DFT results

AlLa in Cmcm by DFT-r2SCAN → bulk resistivity at room temperature 47.0 μΩ·cm
V5Te4 in C2/m by DFT-r2SCAN → root-mean-square displacement of vanadium atoms along a at 298 K 0.083 Å, rms displacement of V along the b axis at 298 K 0.076 Å, V c-axis RMS displacement at 298 K 0.084 Å, root-mean-square displacement of tellurium atoms along a at 298 K 0.081 Å, rms displacement of Te along the b axis at 298 K 0.080 Å, Te c-axis RMS displacement at 298 K 0.083 Å
MgNa4Ge2Se6 in C2, 300 K by DFT-r2SCAN → lattice thermal conductivity along the a axis 1.2 W m-1 K-1, lattice thermal conductivity along the b axis 0.95 W m-1 K-1, c-axis lattice thermal conductivity 0.81 W m-1 K-1
GaInAs2 in I-42d, 300 K by r²SCAN+rVV10 → lattice thermal conductivity (k_L) 17 W m-1 K-1, κ_lat without phonon-isotope scattering 17 W m-1 K-1, κ_ph with boundary scattering for 100 nm grains 6.1 W m-1 K-1, phonon thermal diffusivity 11 mm²/s, isochoric heat capacity Cv 1.55 MJ/(m³ K), heat-capacity-weighted anharmonic linewidth-to-frequency ratio in percent 0.79 [expt.: In0.5Ga0.5As (alloy, F-43m): thermal conductivity 0.05 W/(cm K) (polycrystal, lattice part, minimum of the alloy series)]